Computed values

r2SCAN-D4//ωB97X-D3(BJ) predicts that gaseous MoF(NH2) (name: amidofluoromolybdenum) (remark: not checked against measurements; a ground state's spin is unsure) has an adiabatic electron affinity (AEA) of 0.46 eV and an anion vertical electron detachment energy (VEDE) of 0.50 eV.

CCSD(T)//ωB97X-D3(BJ) predicts that gaseous Si(nPr)F3 (name: trifluoro(propyl)silane) (remark: the ion is at best metastable; a dipole-bound anion wouldn't show in this basis) has an adiabatic electron affinity (AEA) of -1.00 eV.

ωB97M-V//ωB97X-D3(BJ) predicts that gaseous B(SiH3)Cl (name: chloro(silyl)boron) (remark: not checked against measurements; a ground state's spin is unsure) has an adiabatic electron affinity (AEA) of 0.85 eV.

r2SCAN-D4//ωB97X-D3(BJ) predicts that gaseous GeMe(NH2) (name: amido(methyl)germanium) (remark: not checked against measurements; more diffuse functions might bind the anion more; the ion is at best metastable) has an adiabatic electron affinity (AEA) of 0.09 eV and an anion vertical electron detachment energy (VEDE) of 0.34 eV.

ωB97M-V//ωB97X-D3(BJ) gives gaseous AsCl2 (name: arsenic dichloride) (remark: not checked against measurements; a ground state's spin is unsure) an adiabatic electron affinity (AEA) of 1.76 eV and an anion vertical electron detachment energy (VEDE) of 1.92 eV.

B2GP-PLYP-D3(BJ)//ωB97X-D3(BJ) predicts that gaseous CF3CH2CF3 (name: 1,1,1,3,3,3-hexafluoropropane) (remark: not checked against measurements; the ion is at best metastable) has an adiabatic electron affinity (anion optimises to a rearranged structure) of -0.47 eV and a vertical detachment energy of the isomerized anion of 3.33 eV.

ωB97M-V//ωB97X-D3(BJ) predicts that gaseous SbCl(OEt) (name: chloro(ethoxo)antimony) (remark: not checked against measurements) has an adiabatic electron affinity (AEA) of 1.54 eV.

ωB97M-V//ωB97X-D3(BJ) predicts that gaseous ZnMe(OSiMe3) (name: methyl(trimethylsiloxo)zinc) (remark: not checked against measurements; the ion is at best metastable) has an adiabatic electron affinity (AEA) of -0.07 eV and an anion vertical electron detachment energy (VEDE) of 1.08 eV.

PBE0-D3(BJ)//ωB97X-D3(BJ) predicts that gaseous TiBr2 (name: titanium dibromide) (remark: not checked against measurements; a ground state's spin is unsure) has an adiabatic electron affinity (AEA) of 1.49 eV and an anion vertical electron detachment energy (VEDE) of 1.71 eV.

ωB97M-V//ωB97X-D3(BJ) predicts that gaseous CoH2F (name: fluorodihydridocobalt) (remark: not checked against measurements; a ground state's spin is unsure; a species has a lower, rearranged form; a structure keeps a stray imaginary mode) has an adiabatic electron affinity (AEA) of 3.14 eV.

r2SCAN-D4//ωB97X-D3(BJ) predicts that gaseous GaMe2(NEt2) (name: (diethylamido)dimethylgallium) (remark: not checked against measurements; the ion is at best metastable) has an adiabatic electron affinity (AEA) of -0.08 eV and an anion vertical electron detachment energy (VEDE) of 0.65 eV.

B2GP-PLYP-D3(BJ)//ωB97X-D3(BJ) predicts that gaseous Ir(O2CH)2 (name: bis(formato)iridium) (remark: not checked against measurements; a ground state's spin is unsure) has an adiabatic electron affinity (AEA) of 1.59 eV.